First-principles data

Crystal  System  Functional  Remark  Transition level above valence band of GaN (+2/+1) [eV]
Ga vacancy near the Al$_{2}$SiO$_{5}$/GaN(0001) interface  3.5 Å into the GaN from its (0001) gallium-face interface with Al$_{2}$SiO$_{5}$ (interface 1)  HSE06  one site in one model; a metastable level; the defect moves or rebonds away from this site; includes a wider rearrangement of the stack; this method missed its lab check  2.30